Simulation summary

With DFT (r2SCAN), we obtain for a Ga atom (bonded to 4 O; 3.66 Å from the defect) at interstitial H (charge +1; as a hydroxyl; nearest metals Ga at 2.5 Å, In at 2.8 Å, In at 2.9 Å, In at 3.0 Å and In at 3.0 Å) in reduced-density amorphous InGaZnO₄ (ρ = 4.75 g cm⁻³) (remark: such values missed their lab check; a learned potential made the glass; includes a lasting rearrangement of the glass) a C_Q(⁷¹Ga) of 21.7 MHz and an EFG asymmetry parameter η of 0.50.